* Hf(OiPr)4 adsorbed on bare Ru(0001), coverage 0.63 per nm², intact: r2SCAN+rVV10 net QTAIM charge of the adsorbate -0.19 e, work function shift upon adsorption -1.41 eV